First-principles data

compound & symmetry & case & functional & result \\
\hline
yttrium oxytungstate(001) surface & P2$_1$2$_1$2$_1$ & O termination above O & r2SCAN & occupied surface-state energy relative to the VBM 0.54 eV; mean tensile surface stress (τ$_{11}$ + τ$_{22}$)/2 0.2 N/m \\
La3Gd5O12 & I212121 & (111) surface, ending in 2 O over O, from the bulk band edges & r2SCAN & ionization potential (IP) 5.52 eV \\